{"compound": "breaking of the W-O bond in a cluster model of WO3, WO2(OH)-OWO2OH, on reaction with HF2⁻ in the aqueous phase", "system": "4 further explicit waters, etchant at 1 mol/L, a path on which the metal first binds the new group", "method": "PBE0-D3(BJ)/SMD//B3LYP-D4", "remark": "this method missed its lab check; the change with temperature is unreliable; the metal has fewer neighbors than in many solids, so may react far more easily than its film; the metal may hold too few waters; ωB97M-V's barriers on metals are below measured ones; forms with a further bridge, which can be much lower, were left out", "log10 of the Eyring rate constant per bond (s⁻¹) at 80 °C and 1 M etchant": 6.3}